Computed values

amorphous In-Zn oxide (In:Zn = 1:1), Zn atom (bonded to 4 O; 3.82 Å from the defect) at an O vacancy (charge 0; the missing O was bonded to 4 In; nearest metals In at 1.4 Å, In at 2.0 Å, In at 2.4 Å, In at 2.5 Å and Zn at 3.3 Å) / r2SCAN (remark: such values missed their lab check; a learned potential made the glass) / C_Q (e²qQ/h) of ⁶⁷Zn: -17.6 MHz / EFG asymmetry parameter η: 0.40
amorphous In-Ga-Zn-O (In:Ga:Zn = 2:1:3), Zn atom (bonded to 4 O at 1.89 to 2.09 Å), pristine structure from quench run 7 / HSE06 on r2SCAN geometries (remark: such values missed their lab check; a learned potential made the glass; the sign means little, as η is near 1) / C_Q (e²qQ/h) of ⁶⁷Zn: 22.4 MHz
a-InZnO (In:Zn = 1:2), Zn atom (bonded to 4 O; 3.86 Å from the defect) at interstitial H (charge -1; as H on metal; nearest metals Zn at 1.6 Å, In at 2.2 Å, Zn at 2.4 Å, Zn at 3.1 Å and In at 3.3 Å) / r2SCAN (remark: such values missed their lab check; a learned potential made the glass; usually not the lowest form at this charge) / C_Q (e²qQ/h) of ⁶⁷Zn: -28.9 MHz / EFG asymmetry parameter η: 0.52
amorphous In-Ga-Zn oxide (In:Ga:Zn = 1:1:2), Zn atom (bonded to 4 O at 1.89 to 2.00 Å), defect-free, quenched sample 8 / r2SCAN (remark: such values missed their lab check; a learned potential made the glass) / C_Q (e²qQ/h) of ⁶⁷Zn: -17.9 MHz / EFG asymmetry parameter η: 0.46
amorphous In-Ga-Zn-O (In:Ga:Zn = 1:1:4), Zn atom (neighbours O at 1.95, 1.96 and 2.00 Å; H at 1.58 Å; nearest metal Zn at 2.81 Å; 1.58 Å from the defect) at an O vacancy with one H 4.2 Å away (charge -1; as H on metal; the missing O was bonded to 4 Zn; the metals nearest to the vacant site are Zn at 1.5 Å, Zn at 1.7 Å, In at 2.1 Å, Zn at 2.7 Å and Zn at 3.3 Å) / r2SCAN (remark: such values missed their lab check; a learned potential made the glass; it may ionize in a larger cell; metals trap two of the electrons, and in HSE06 such forms are almost never as stable as charge +1; the sign means little, as η is near 1) / C_Q (e²qQ/h) of ⁶⁷Zn: 14.2 MHz / EFG asymmetry parameter η: 0.98
a-InZnO (In:Zn = 1:5), Zn atom (bonded to 4 O at 1.89 to 2.24 Å), pristine structure from quench run 4 / HSE06 on r2SCAN geometries (remark: such values missed their lab check; a learned potential made the glass) / C_Q (e²qQ/h) of ⁶⁷Zn: 32.2 MHz
amorphous In-Ga-Zn-O (In:Ga:Zn = 5:1:6), Zn atom (bonded to 4 O; 3.40 Å from the defect) at interstitial H (charge +1; as a hydroxyl; nearest metals In at 2.4 Å, Zn at 2.5 Å, In at 2.6 Å, In at 2.7 Å and In at 3.0 Å) / LAK on r2SCAN geometries (remark: such values missed their lab check; a learned potential made the glass) / C_Q (e²qQ/h) of ⁶⁷Zn: 28.9 MHz
a-GaZnO (Ga:Zn = 1:5), Zn atom (bonded to 5 O; 2.83 Å from the defect) at an O vacancy holding two H (charge +2; as one H on metal and a hydroxyl; the missing O was bonded to 1 Ga and 3 Zn; nearest metals Ga at 1.7 Å, Zn at 2.1 Å, Zn at 2.1 Å, Zn at 2.3 Å and Zn at 3.4 Å) / r2SCAN (remark: such values missed their lab check; a learned potential made the glass) / C_Q (e²qQ/h) of ⁶⁷Zn: -19.8 MHz / EFG asymmetry parameter η: 0.78
a-GaZnO (Ga:Zn = 1:2), Zn atom (bonded to 4 O; to 3 O without the defect; 3.23 Å from the defect) at interstitial H (charge -1; as a hydroxyl; nearest metals Zn at 2.4 Å, Zn at 2.5 Å, Zn at 2.6 Å, Zn at 2.6 Å and Ga at 3.2 Å) / LAK on r2SCAN geometries (remark: such values missed their lab check; a learned potential made the glass; metals trap two of the electrons, and in HSE06 such forms are almost never as stable as charge +1; includes a lasting rearrangement of the glass) / C_Q (e²qQ/h) of ⁶⁷Zn: 38.9 MHz
amorphous In-Ga-Zn-O (In:Ga:Zn = 1:4:1), Zn atom (bonded to 4 O; 3.19 Å from the defect) at an O vacancy (charge 0; the missing O was bonded to 1 In, 1 Ga and 1 Zn; nearest metals In at 2.3 Å, Zn at 2.3 Å, Ga at 2.6 Å, Ga at 2.6 Å and Zn at 3.2 Å) / LAK on r2SCAN geometries (remark: such values missed their lab check; a learned potential made the glass; it may ionize in a larger cell; includes a lasting rearrangement of the glass) / C_Q (e²qQ/h) of ⁶⁷Zn: -18.3 MHz
amorphous In-Ga-Zn-O (In:Ga:Zn = 3:2:1), Zn atom (bonded to 5 O; 3.86 Å from the defect) at interstitial H (charge +1; as a hydroxyl; nearest metals In at 2.3 Å, In at 2.5 Å, In at 2.6 Å, Zn at 2.7 Å and In at 2.8 Å) / r2SCAN (remark: such values missed their lab check; a learned potential made the glass) / C_Q (e²qQ/h) of ⁶⁷Zn: 29.8 MHz / EFG asymmetry parameter η: 0.72
low-density non-crystalline InGaZnO4 (mass density 4.75 g/cm³), Zn atom (bonded to 4 O; 3.14 Å from the defect) at an O vacancy (charge 0; the missing O was bonded to 2 In and 1 Ga; nearest metals Ga at 1.4 Å, In at 2.0 Å, In at 2.0 Å, Ga at 3.1 Å and Zn at 3.1 Å) / LAK on r2SCAN geometries (remark: such values missed their lab check; a learned potential made the glass) / C_Q (e²qQ/h) of ⁶⁷Zn: 26.9 MHz
a-InZnO (In:Zn = 1:3), Zn atom (neighbours O at 1.89, 1.93, 1.96 and 2.06 Å; nearest metal Zn at 2.68 Å; 2.51 Å from the defect) at interstitial H (charge +1; as a hydroxyl; nearest metals Zn at 2.3 Å, Zn at 2.5 Å, Zn at 2.5 Å, Zn at 2.5 Å and In at 2.6 Å) / LAK on r2SCAN geometries (remark: such values missed their lab check; a learned potential made the glass) / C_Q (e²qQ/h) of ⁶⁷Zn: 30.4 MHz / EFG asymmetry parameter η: 0.58
amorphous In-Ga-Zn-O (In:Ga:Zn = 1:3:2), Zn atom (bonded to 4 O; 3.75 Å from the defect) at interstitial H (charge +1; as a hydroxyl; nearest metals Ga at 2.3 Å, Ga at 2.4 Å, Zn at 2.5 Å, Zn at 2.9 Å and Ga at 3.1 Å) / LAK on r2SCAN geometries (remark: such values missed their lab check; a learned potential made the glass; includes a lasting rearrangement of the glass) / C_Q (e²qQ/h) of ⁶⁷Zn: 12.3 MHz
a-GaZnO (Ga:Zn = 1:1), Zn atom (bonded to 4 O; 3.26 Å from the defect) at an O vacancy (charge 0; the missing O was bonded to 2 Ga and 1 Zn; nearest metals Ga at 1.5 Å, Ga at 1.6 Å, Zn at 2.3 Å, Zn at 3.3 Å and Ga at 3.6 Å) / r2SCAN (remark: such values missed their lab check; a learned potential made the glass) / C_Q (e²qQ/h) of ⁶⁷Zn: 18.1 MHz / EFG asymmetry parameter η: 0.14
amorphous In-Ga-Zn-O (In:Ga:Zn = 2:1:2), Zn atom (bonded to 4 O; 2.44 Å from the defect) at interstitial H (charge +1; as a hydroxyl; nearest metals Ga at 2.4 Å, Zn at 2.4 Å, Ga at 2.9 Å, Zn at 3.0 Å and In at 3.3 Å) / HSE06 on r2SCAN geometries (remark: such values missed their lab check; a learned potential made the glass) / C_Q (e²qQ/h) of ⁶⁷Zn: -18.8 MHz
amorphous In-Ga-Zn oxide (In:Ga:Zn = 1:3:6), Zn atom (bonded to 4 O at 1.93 to 2.03 Å) (the higher in coupling of 2 such), defect-free, quenched sample 8 / r2SCAN (remark: such values missed their lab check; a learned potential made the glass) / C_Q (e²qQ/h) of ⁶⁷Zn: 25.9 MHz / EFG asymmetry parameter η: 0.46
a-GaZnO (Ga:Zn = 5:1), Zn atom (bonded to 4 O at 1.95 to 2.00 Å), pristine structure from quench run 8 / r2SCAN (remark: such values missed their lab check; a learned potential made the glass) / C_Q (e²qQ/h) of ⁶⁷Zn: 13.5 MHz / EFG asymmetry parameter η: 0.85
a-InZnO (In:Zn = 5:1), Zn atom (bonded to 5 O; 3.18 Å from the defect) at an O vacancy (charge +2; the missing O was bonded to 3 In and 1 Zn; nearest metals Zn at 1.3 Å, In at 2.3 Å, In at 2.4 Å, In at 2.9 Å and Zn at 3.2 Å) / r2SCAN (remark: such values missed their lab check; a learned potential made the glass; includes a lasting rearrangement of the glass) / C_Q (e²qQ/h) of ⁶⁷Zn: 13.2 MHz / EFG asymmetry parameter η: 0.64
a-InZnO (In:Zn = 2:1), Zn atom (bonded to 4 O at 1.92 to 2.04 Å), pristine structure from quench run 5 / r2SCAN (remark: such values missed their lab check; a learned potential made the glass) / C_Q (e²qQ/h) of ⁶⁷Zn: 17.8 MHz / EFG asymmetry parameter η: 0.20
amorphous In-Ga-Zn-O (In:Ga:Zn = 3:1:1), Zn atom (bonded to 4 O at 1.88 to 2.01 Å), pristine structure from quench run 6 / r2SCAN (remark: such values missed their lab check; a learned potential made the glass) / C_Q (e²qQ/h) of ⁶⁷Zn: 20.1 MHz / EFG asymmetry parameter η: 0.84
amorphous In-Ga-Zn-O (In:Ga:Zn = 3:1:2), Zn atom (bonded to 4 O; 2.83 Å from the defect) at an O vacancy with one H 3.6 Å away (charge -1; as H on metal; the missing O was bonded to 3 In and 1 Ga; the metals nearest to the vacant site are Zn at 1.5 Å, Ga at 1.6 Å, In at 2.5 Å, Zn at 2.8 Å and Zn at 3.5 Å) / LAK on r2SCAN geometries (remark: such values missed their lab check; a learned potential made the glass; it may ionize in a larger cell; metals trap two of the electrons, and in HSE06 such forms are almost never as stable as charge +1) / C_Q (e²qQ/h) of ⁶⁷Zn: 14.4 MHz
amorphous In-Ga-Zn-O (In:Ga:Zn = 1:2:1), Zn atom (bonded to 4 O; 3.28 Å from the defect) at interstitial H (charge -1; as H on metal; nearest metals Ga at 1.6 Å, Ga at 2.7 Å, Zn at 2.7 Å, Zn at 3.0 Å and Zn at 3.3 Å) / r2SCAN (remark: such values missed their lab check; a learned potential made the glass; usually not the lowest form at this charge) / C_Q (e²qQ/h) of ⁶⁷Zn: 41.1 MHz / EFG asymmetry parameter η: 0.25